With DD-PBE0 on HSE06 geometries, we obtain for a fluorine substitutional on oxygen complexed with an yttrium substitutional on hafnium (F_O–Y_Hf) in m-HfO₂ (charge -1, spin 1/2, on the O site with 3 Hf at a mean 2.08 Å, about C1 symmetry, nucleus: Hf with 7 O at 2.04 to 2.26 Å, 5.65 Å from the atom with the most spin) (remark: hardly checked against measurements for such a metal; the orbital term is left out, and may be large; the isotropic part lacks core polarization) an isotropic ¹⁷⁷Hf hyperfine coupling a of 18.1 MHz and an axial ¹⁷⁷Hf hyperfine coupling b (A∥ = a + 2b) of -0.45 MHz.